First-principles data

Task: estimate the hybrid DFT (HSE06) result for monoclinic BaAs<sub>3</sub> in C2/m, monoclinic (+2% uniaxial strain parallel to [001]).
Answer: electronic DOS in a window of about ±0.2 eV centered on the Fermi energy 0.018 states/eV per atom

Q: What does PET-MAD-S 1.6+D3(BJ) (machine-learned potential) give for monoclinic SrLaAsSe in C2, monoclinic?
A: The bulk modulus B is 52 GPa.

Q: What does DFT (PBEsol) give for TiNb4C4 in I4/m?
A: The frequency of the lowest Γ-point optical mode (negative values denote imaginary frequencies) is 208.9 1/cm.

Task: estimate the rVV10 result for monoclinic C<sub>5</sub>H<sub>5</sub>Br<sub>5</sub> in P2<sub>1</sub>/c, monoclinic (at a pressure of 4 GPa).
Answer: frequency of the lowest Γ-point optical mode (negative values denote imaginary frequencies) 41.26 1/cm

Q: What does DFT (PBEsol) give for ScTiP2 in R-3m?
A: The enthalpy of formation is -1.4 eV atom⁻¹.

Task: estimate the PET-OMat-S (machine-learned potential) result for TaCr2 in Fd-3m.
Answer: aggregate compressional wave velocity V<sub>P</sub> 5.452 km s⁻¹, speed of sound (shear waves, polycrystal) 2.564 km s⁻¹ and Debye temperature from elastic wave velocities 357.7 K

Task: estimate the rVV10 result for triclinic C<sub>8</sub>H<sub>6</sub>N<sub>2</sub>O<sub>2</sub>Te<sub>4</sub> in P-1, triclinic.
Answer: average volume per atom 15 Å³/atom

Task: estimate the MS1 result for rhombohedral NaCl<sub>3</sub> in R-3m, rhombohedral (+0.5% uniaxial strain parallel to [1-100]) (remark: doubtful: the cells may differ in a second way, such as a distortion that only some of them made, so their differences needn't come from the stated change).
Answer: orientationally averaged effective hole mass (harmonic average) 2.581 mₑ, E(ε) − E(0) -0.531 meV atom⁻¹ and uniaxial stress (tension positive) 0.262 GPa

Q: What does hybrid DFT (HSE06) give for tetragonal TiGeO<sub>4</sub> in I-4, tetragonal (remark: doubtful)?
A: The orientationally averaged effective hole mass (harmonic average) is 2.989 mₑ.

Task: estimate the DFT (r2SCAN) result for cubic Tl<sub>2</sub>AgRhCl<sub>6</sub> in Fm-3m, cubic.
Answer: enthalpy of formation -1.0 eV atom⁻¹

Task: estimate the DFT (PBEsol) result for tetragonal Nb<sub>2</sub>Ag in P4/nmm, tetragonal.
Answer: frequency of the lowest Γ-point optical mode (negative values denote imaginary frequencies) 73.91 1/cm

Task: estimate the HSE06+D3(BJ) result for triclinic C<sub>11</sub>H<sub>20</sub>N<sub>2</sub>Se<sub>3</sub> in P1, triclinic.
Answer: calculated direct band gap 2.781 eV

Q: What does EAM (force field) give for tetragonal Pt<sub>3</sub>Ni in P4/mmm, tetragonal (+1.6% uniaxial strain parallel to [001])?
A: The average volume per atom is 14 Å³/atom.

Q: What does BEEF-vdW give for orthorhombic BeCu<sub>2</sub>SiSe<sub>4</sub> in Pmm2, orthorhombic?
A: The average volume per atom is 21 Å³/atom.

Q: What does hybrid DFT (HSE06) give for monoclinic In<sub>5</sub>GaAs<sub>2</sub>Sb<sub>4</sub> in Pm, monoclinic (+0.5% uniaxial strain parallel to [010])?
A: The calculated VBM–CBM gap is 0.0 eV.

Task: estimate the SOGGA result for monoclinic Ba<sub>4</sub>RhAu in C2/m, monoclinic.
Answer: enthalpy of formation -0.3 eV atom⁻¹

Q: What does DFT (PBEsol) give for monoclinic CoPtNi<sub>2</sub>Si<sub>4</sub> in Pm, monoclinic?
A: The average volume per atom is 12 Å³/atom.

Task: estimate the PBE+U result for orthorhombic Li<sub>2</sub>CoInF<sub>7</sub> in Ima2, orthorhombic.
Answer: lattice parameter along the a axis 10.83 Å, unit cell dimension b 6.968 Å and c-axis length 7.893 Å

Q: What does DFT (r2SCAN) give for Ru3CoPtNi in P4mm (on the lattice of Fe3CoPtNi)?
A: The electronic DOS in a window of about ±0.2 eV centered on the Fermi energy is 1.039 states/eV per atom, the spin polarisation in the vicinity of the Fermi level is -8.60 % and the maximum local spin moment is 1.436 μB.

Task: estimate the hybrid DFT (HSE06) result for tetragonal Ti<sub>5</sub>CuNi<sub>2</sub> in P4/mmm, tetragonal (remark: doubtful: it includes the strain energy of another functional's geometry).
Answer: enthalpy of formation 0.0 eV atom⁻¹

Q: What does DFT (r2SCAN) give for rhombohedral KRuS<sub>3</sub> in R-3m, rhombohedral?
A: The ρ is 3.423 g/cm3, the average distance from each atom to its closest neighbor is 2.515 Å, the lattice parameter along the a axis is 6.340 Å, the c-axis length is 19.77 Å and the mean distance between the potassium site and the 7 closest atoms is 3.294 Å.

Task: estimate the DFT (r2SCAN) result for Pb3ZrHf2O9 in Cm (on the lattice of Pb3ZrTi2O9).
Answer: orientationally averaged effective hole mass (harmonic average) 0.535 mₑ

Task: estimate the DFT (PBEsol) result for Hf3Zr5C4S2O2 in Pm.
Answer: electronic DOS in a window of about ±0.4 eV centered on the Fermi energy 0.287 states/eV per atom

Task: estimate the PET-OMat-S (machine-learned potential) result for rhombohedral Fe<sub>3</sub>Cu<sub>3</sub>C<sub>2</sub> in R32, rhombohedral.
Answer: enthalpy of formation 0.3 eV atom⁻¹

Task: estimate the r2SCAN+SOC result for Ba3SiS4O in R3m (at 0.5 GPa).
Answer: average volume per atom 28 Å³/atom

Task: estimate the r2SCAN+D3(BJ) result for hexagonal MoS<sub>2</sub> in P6<sub>3</sub>mc, hexagonal (fixed VS<sub>2</sub> cell).
Answer: average distance from each atom to its closest neighbor 2.407 Å and mean distance between the molybdenum site and the 6 closest atoms 2.408 Å

Q: What does PBEsol+DMFT give for cubic V<sub>2</sub>Ti<sub>2</sub>O<sub>7</sub> in Fd-3m, cubic?
A: The maximum long-time d-shell magnetic moment in the paramagnetic phase is 2.004 μB and the largest instantaneous d-electron local moment is 2.177 μB.

Q: What does v2-sregTM give for cubic Ag<sub>2</sub>ZnO<sub>4</sub> in Fd-3m, cubic (fixed Cu<sub>2</sub>ZnO<sub>4</sub> cell) (remark: doubtful: a missing or small moment may come from starting with too little spin, or none)?
A: The electronic DOS in a window of about ±0.4 eV centered on the Fermi energy is 0.970 states/eV per atom.

Task: estimate the MACE-MPA-0 (machine-learned potential) result for tetragonal Mg<sub>2</sub>ZrNi<sub>4</sub>Ge in P4/mmm, tetragonal.
Answer: average volume per atom 14 Å³/atom

Q: What does DFT (r2SCAN) give for trigonal Hf<sub>3</sub>GeSn<sub>2</sub> in P3m1, trigonal?
A: The ρ is 8.333 g/cm3, the average distance from each atom to its closest neighbor is 2.779 Å, the lattice parameter along the a axis is 4.489 Å, the c-axis length is 19.31 Å and the mean distance between the hafnium site and the 4 closest atoms is 2.869 Å.

Q: What does EV93 give for trigonal RbMnVF<sub>6</sub> in P312, trigonal?
A: The magnetic moment per atom is 0.8 μ_B/atom.

Q: What does DFT (PBEsol) give for tetragonal Sr<sub>2</sub>LiAuO<sub>4</sub> in P4/mmm, tetragonal?
A: The arithmetic mean of the Voigt and Reuss shear moduli is 50.81 GPa, the Hill-averaged Young's modulus is 129.8 GPa, the Poisson's ratio (Hill) is 0.277, the aggregate compressional wave velocity V<sub>P</sub> is 4.959 km s⁻¹ and the speed of sound (shear waves, polycrystal) is 2.753 km s⁻¹.